- niobium (110) surface, bare before adsorption, with 1.1 × 10¹⁴ O atoms/cm² adsorbed, reaction H2O(g) → O(surface) + H2(g), 0.92 nm² cell: rev-vdW-DF2//r2SCAN+rVV10 (remark: r2SCAN+rVV10 missed its lab check) mean ΔE<sub>rxn</sub> from zero up to this coverage -2.45 eV
- monoclinic ZrO<sub>2</sub>(-111) hydroxylated to 4.5 bridged OH groups/nm², C atom (bonded to 2 F and C, and to O of the surface) of intact adsorbed hexafluorobutadiene, coverage 0.75 per nm²: r2SCAN on r2SCAN+rVV10 geometries Bader atomic charge q(C) in the electronic ground state 1.67 e, Bader charge on C in the core-hole state, including the charge of the hole 0.63 e, gain in QTAIM electron population of the adsorbate due to the core hole (exaggerates the charge transfer) 0.81
- bare Mo(110) slab, one impact of a neutral 25 eV Kr atom, incident along the normal, on a line that passes 0.87 Å from Mo at the top and 0.84 Å from Mo 2.1 Å below the top, slab at 0 K, depths below the host's highest atom, negative above it: r2SCAN molecular dynamics (remark: one trajectory, not a mean) ΔE<sub>pot</sub>(t = 249.3 fs) 6.03 eV, ΔE<sub>pot</sub>(t = 375.3 fs) 6.86 eV
- threefold-coordinated Si atom bonded to two O and one Si near the interface of SiO<sub>2</sub> on Si<sub>0.75</sub>Ge<sub>0.25</sub>(110) strained to the in-plane lattice constant of Si, 1.4 Å into the amorphous SiO2 from interface 1, total charge -1, reaction: Si-H → H in one of that atom's back bonds: DFT (r2SCAN) (remark: one path at one site in one model; the bonds that change differ from those named; an end point may not be fully relaxed; the reactants have a lower arrangement; the same calculation in HSE06 missed its lab check) barrier for the forward reaction 0.23 eV
- H/Si(100)-(2×1) at 1 ML coverage (one H on each dimerized Si), band of the skeletal bend at CH bonded to two C and Hf (the 2nd highest in wavenumber of 3 such; 2 modes per cell) at the reacting site after the step Si-H* + Hf(MeCp)2Me(OMe) → Si-Hf(MeCp)2(OMe)* + CH4, 1.2 nm² cell: r2SCAN+rVV10 (remark: the product may have lower forms) minimum harmonic wavenumber among the band's modes 621 cm-1, harmonic wavenumber of the highest mode in the band 625 cm-1
- ordered Hf<sub>0.5</sub>Zr<sub>0.5</sub>O<sub>2</sub> (space group Pc), Sc<sub>Hf</sub> defect, polar orthorhombic phase, Hf and Zr in alternate (001) planes, charge +1, spin 1, about C1 symmetry, nucleus: O with 2 Hf at 2.02 to 2.23 Å and 1 Zr at 2.17 Å, 2.56 Å from the atom with the most spin: hybrid DFT (HSE06) (remark: a lower, rearranged state exists) integrated p spin density inside the atomic PAW sphere 0.082 electrons
- NbSi2 (space group P6222), Ta migration by the vacancy mechanism, on Nb's site, paired with a vacancy of Nb: PBEsol on r2SCAN geometries (remark: not checked against measurements; an upper bound; activation energies built on it missed their lab check) barrier to long-range 3D migration 5.01 eV, peak energy of the highest impurity–vacancy exchange step, measured from the most strongly bound impurity–vacancy pair 4.95 eV
- ordered Mg<sub>0.25</sub>Zn<sub>0.75</sub>Se (space group P-43m), Sb<sub>Zn</sub> defect, an ordered alloy: DD-RSH-CAM zero-phonon line (ZPL) for hole capture at q = 0 2.31 eV, lattice relaxation energy for hole capture by the 0 charge state 0.78 eV, ⟨ħω⟩ (h⁺ capture, initial q = 0) 16 meV, lower limit of the Huang-Rhys parameter for hole capture at q = 0 48.5, ΔE<sub>b</sub> (classical, nonradiative hole capture, q = 0) 0.75 eV, peak emission energy E<sub>em</sub> for hole capture at charge 0 (if radiative) 1.53 eV
- 4H-SiC(0001), with one OH on each top Si atom, band of the bend of OH bonded to Hf and Si (the higher in wavenumber of 2 such; one mode per cell) at the reacting site after the step O-H* + Hf(NMe2)4 → O-Hf(NMe2)3* + HNMe2, 1.0 nm² cell: r2SCAN+rVV10 (remark: not checked against measurements; an idealized termination; the product may have lower forms) infrared intensity per cell for polarization perpendicular to the surface 70 km/mol
- AlAs (space group F-43m), in compression along [110], other stresses relaxed: DFT (r2SCAN) interatomic distance of the most elongated Al-As neighbor pair at 0% strain in compression 2.457 angstrom, interatomic distance of the most elongated Al-As neighbor pair at 0.8% strain in compression 2.457 angstrom, interatomic distance of the most elongated Al-As neighbor pair at 2% strain in compression 2.456 angstrom, interatomic distance of the most elongated Al-As neighbor pair at 4% strain in compression 2.454 angstrom, interatomic distance of the most elongated Al-As neighbor pair at 6% strain in compression 2.450 angstrom, interatomic distance of the most elongated Al-As neighbor pair at 8% strain in compression 2.447 angstrom
- a free-standing (110) film of 6 cation layers cut from rutile (P42/mnm) GeO2, 2×1 cell, bare, doped with 2 Al for Ge and 1 O vacancy per 36 Å² cell, dopants in the outermost cation layer: one-shot HSE06 on r2SCAN+rVV10 orbitals and geometries (remark: the same calculation in r2SCAN+rVV10 missed its lab check) segregation energy E<sub>seg</sub> relative to the slab centre (negative = favourable) -0.459 eV per Al
- reaction Ti(N(CH3)2)4* → Ti(CH3NCH2)(N(CH3)2)3* + H* on Si/Ti-terminated C54-TiSi2(131) (axes a < b < c): RPBE//rev-vdW-DF2 (remark: the reactant is unbound in this method, so this means little) transition-state energy relative to the adsorbed reactant 1.08 eV
- Ti<sub>2</sub>N (dititanium nitride) (space group P4<sub>2</sub>/mnm), In<sub>Ti</sub> defect, rich limits set by the pure elements or spontaneous vacancies, ignoring other compounds: RPBE on r2SCAN geometries (remark: not checked against measurements) dissolution energy of In from bulk In (Ti-rich) 3.86 eV, dissolution energy of In from bulk In (N-rich) 2.09 eV
- amorphous Al2O3 on amorphous InGaZn4O7, Ga atom (bonded to 4 O at 1.82 to 1.90 Å; 3.2 Å from the defect's centre; 3.5 Å into the amorphous InGaZn4O7 from the interface) at an O vacancy with added N (charge +2; spin moment 1 μB; 0.6 Å into the amorphous InGaZn4O7 from the interface) in a stack: HSE06 ΔSCF (remark: atoms' shifts narrowly missed their lab check; one small model of the interface; the mean of any spin-split line; includes a wider rearrangement of the stack) Ga 2p core-level shift with respect to the mean binding energy in the interior of a-InGaZn<sub>4</sub>O<sub>7</sub> without the defect 0.45 eV
- the aqueous cleavage of the Si-Si bond of SiH(OH)-Si on an edge of a ten-atom cage cut from silicon and capped with H, as on a (100) face (a cluster model of silicon) by F⁻ with NH4⁺, 3 further explicit waters, etchant at 1 mol/L, its parts already together, associative path: ωB97M-V/SMD//B3LYP-D4 (remark: this method missed its lab check) product complex (PC) electronic energy relative to infinitely separated reactants -102.4 kJ mol⁻¹
- SiBrN(CH<sub>3</sub>)<sub>2</sub>* dissociation to SiN(CH<sub>3</sub>)<sub>2</sub>* + Br* over Si-terminated HfSi(210) (lattice constants b < c < a): rev-vdW-DF2 (remark: not checked against measurements) reaction energy E<sub>rxn</sub>, non-interacting separate adsorbates -0.26 eV
- initially bare diamond(100), with symmetric dimers (2×1), after adsorbing 1.0 HCl per nm², reaction HCl(g) → HCl(surface, split or whole), 1.01 nm² cell: HSE06//r2SCAN+rVV10 (remark: r2SCAN+rVV10 missed its lab check on metals; r2SCAN+rVV10's magnetism here may be an artefact) mean ΔE<sub>rxn</sub> from zero up to this coverage -3.24 eV
- reactant complex of the gas-phase ligand exchange Sc(N(CH3)2)3 + Si2H6 → ScH(N(CH3)2)2 + CH3N(CH3)SiH2SiH3, singlet: PW6B95-D3(BJ)//ωB97X-D3(BJ) (remark: not checked against measurements) enthalpy relative to the separated reactants at 298 K -44.8 kJ mol⁻¹
- zinc-blende CdTe (space group F-43m), vacancy of Te next to a vacancy of Te, in its lowest form at each charge: DD-r2SCAN (remark: the pair may not be bound; not checked against measurements) min eig(P<sub>ij</sub>), elastic dipole tensor, q = +4, E<sub>F</sub> − E<sub>VBM</sub> = 0 (positive for expansion) 21.4 eV, elastic dipole P<sub>mid</sub> (intermediate eigenvalue, positive for outward expansion of the crystal), charge +4, E<sub>F</sub> = VBM 22.2 eV, maximum principal elastic dipole, charge +4, E<sub>F</sub> − E<sub>VBM</sub> = 0 (positive for expansion) 22.3 eV
- reaction Ni(EtCp)2* → Ni(cyclo[C(CHCH3)CHCHCHCH])(EtCp)* + H* on Ni/Si-terminated NiSi(111) precovered with 2.6 N(CH3)2 per nm², 1.54 nm² cell: harmonic transition-state theory on r2SCAN+rVV10//rev-vdW-DF2 (remark: the same calculation in rev-vdW-DF2 missed its lab check on clean surfaces' barriers; may be too fast, as any rise to the separated fragments isn't counted) log10 of the rate constant of the forward reaction in s⁻¹ at 200 °C 3.0, log10 of the rate constant of the forward reaction in s⁻¹ at 300 °C 4.9, log10 of the rate constant of the forward reaction in s⁻¹ at 400 °C 6.2
- HCOOH(ad) → COOH(ad) + H(ad) on EtCp/Rh(111) (EtCp precoverage 1.9 × 10¹⁴ cm⁻²), 1.57 nm² cell: harmonic transition-state theory on RPBE//rev-vdW-DF2 (remark: any barrier to entering the layer is left out) log10 of the reactive sticking coefficient at 300 °C, neglecting site blocking by the layer -11.0
- indium gallium oxide (amorphous, 1 In per 2 Ga), metal with a share of the trapped electrons at an O vacancy (charge 0): r2SCAN ΔSCF (remark: not checked against measurements; a learned potential made the glass; some sites may ionize in a larger cell; some sites include a lasting rearrangement of the glass) mean In 3d core-level binding-energy shift over 25 In sites (relative to the In mean in the defect-free film) -0.32 eV, ΔE<sub>B</sub>(In 3d) relative to the In average in the defect-free film (minimum of 25 In sites) -1.12 eV, In 3d chemical shift with respect to the average In 3d binding energy in the defect-free film, highest of 25 sites where that atom is indium 0.03 eV, 1σ spread of the In 3d core-level binding-energy shift over 25 sites where that atom is In 0.31 eV, ΔE<sub>B</sub>(In 3d) relative to the In average in the defect-free film (mean of the 5 sites coordinated to 3 O) -0.10 eV, ΔE<sub>B</sub>(In 3d) relative to the In average in the defect-free film (mean of the 14 sites coordinated to 4 O) -0.39 eV
- hydroxylated α-cristobalite SiO<sub>2</sub>(101) (single silanols, 4.9 OH/nm²), band of the antisymmetric deformation of CH3 bonded to C (2 modes per cell) at the reacting site after the step O-SiMe3* + ZnEt2 → O-ZnEt* + SiMe3Et (earlier: SiMe3(NMe2) binds at O-H and loses NMe2 as HNMe2), 1.6 nm² cell: rev-vdW-DF2 (remark: such values missed their lab check in r2SCAN+rVV10; the product may have lower forms) intensity-weighted centroid of the harmonic frequencies 1447 cm-1
- ordered Mg<sub>0.5</sub>Zn<sub>0.5</sub>Se (space group P-4m2), Pt<sub>Zn</sub> defect, an ordered alloy: DD-RSH-CAM lower end of the stable charge-state range -2 e
- In<sub>2</sub>O<sub>3</sub> in the amorphous state, O atom (bonded to 4 In at 2.16 to 2.22 Å), defect-free, quenched sample 6: r2SCAN with semicore states (remark: such values missed their lab check; a learned potential made the glass) electric quadrupole coupling constant C_Q of the O-17 nucleus 1.80 MHz
- β-ZrF<sub>4</sub> (-111) surface, top Zr atom (originally bonded to 6 F) carrying 4 H (the surface has 4 F fewer), 1.80 nm² cell: r2SCAN+rVV10 QTAIM charge of the Zr atom 2.54 e, net Bader charge of all ligands -2.03 e, Δz of the Zr atom (positive outward) -0.07 angstrom, bond length from the Zr atom to its nearest bonded surface atom 2.09 angstrom, N<sub>b</sub>(Zr–surface), remaining 3
- adsorbed Si monomer on ML 1T-SnS<sub>2</sub>: rev-vdW-DF2 (remark: the same calculation in r2SCAN+rVV10 missed its lab check on barriers) adatom migration barrier for hopping in the most favourable direction 0.363 eV
- reaction (Cp)* → cyclo[CCHCHCHCH]* + H* on Al-terminated RuAl(100) precovered with 3.7 I per nm², 1.07 nm² cell: RPBE//rev-vdW-DF2 transition-state energy relative to the adsorbed reactant 2.14 eV, activation barrier for the back reaction starting from separately adsorbed products 1.42 eV, change in transition-state energy from the clean surface, with both energies relative to the gas 1.14 eV
- anatase TiO<sub>2</sub>(001) ALD starting surface with 4.7 terminal hydroxyls (OH) per nm², reaction OH* + MeSO3H → O3SMe* + H2O (surface group's replacement), 1.28 nm² cell: RPBE//r2SCAN+rVV10 (remark: not checked against measurements; a higher saddle may lie on the way; the saddle covers only a later part of the step) E<sub>a</sub>,fwd, largest local-minimum-to-saddle rise 0.51 eV, ΔE<sub>TS</sub> with reactants at infinite separation as reference 0.13 eV, maximum uphill energy along the full pathway through desorption, from any state to any later one 0.64 eV
- hydroxylated wz-ZnO(0001) (5.6 μ-OH nm⁻²), P atom (bonded to 3 H, and to Zn of the surface) of intact adsorbed PH3, coverage 0.92 per nm²: r2SCAN ΔSCF on r2SCAN+rVV10 geometries (remark: not checked against measurements; the slab has an unscreened polarization field; a bond of the surface opens) P 2p3/2 BE shift from P with 3 bonded H neighbors in PH<sub>3</sub> vapor -1.82 eV, initial-state term of ΔE<sub>B</sub>(P 2p3/2) relative to P attached to 3 H in PH<sub>3</sub> gas 0.13 eV, electronic relaxation part of the phosphorus 2p3/2 XPS shift, referenced to P attached to 3 H in PH<sub>3</sub> vapour -1.95 eV
- ordered In<sub>0.5</sub>Al<sub>0.5</sub>P (space group P-4m2), Ta<sub>In</sub> defect: hybrid DFT (HSE06) (remark: a charge may not be stable) lower end of the stable charge-state range -1 e
- gas-phase dissociative ionization e⁻ + MnCp(CO)(SMe2) → Mn(CO)(SMe2)⁺ + Cp + 2 e⁻: r2SCAN-D4//ωB97X-D3(BJ) (remark: not checked against measurements) thermodynamic threshold energy at 0 K 9.31 eV